Simulation summary

At the r²SCAN+rVV10 level, initially bare Ag(111), after adsorbing 13.9 F per nm² (0.86 nm² cell) (remark: a rebuilt layer, which a real surface needn't reach; from a provisional projection) shows an average ICOHP of the intact Ag–Ag back bonds before surface modification, for a lifted surface Ag that binds 3 added F of -0.62 eV and an ICOHP_avg of the unbroken back bonds to Ag following modification (raised surface Ag bearing 3 added F) of -0.53 eV.